At the r2SCAN+rVV10 level, BaSrCdMoO6 (P21) shows a formation enthalpy of -2.6 eV per atom.
At the DFT-r2SCAN level, a (011) slab of YRh₂B₂ (Fddd, No. 70) shows a surface energy per unit area of 1.9 J/m².
According to DFT-r2SCAN, Ho2SiO4Te (Pbcm) has a ρ_calc of 7.89 g cm⁻³ and a formation energy ΔEcp relative to the most competing phases of 32 meV per atom.
According to DFT-r2SCAN, D03 TbMg₃ (remark: 4f levels left out) has a calculated band gap Eg of 0.0 eV.